DFT results

ordered ScCu2Al0.5Ga2.5 (Cmmm)
functional: PET-OMat-S (machine-learned potential)
shear modulus (VRH average): 52.88 GPa
Young's modulus (Voigt–Reuss–Hill average): 133.6 GPa
ω_max(Γ) of the simulation cell: 400.4 1/cm
isotropic Poisson ratio (VRH): 0.264
longitudinal acoustic velocity (polycrystalline average): 5.120 km s⁻¹
transverse acoustic velocity vT in polycrystalline form: 2.901 km s⁻¹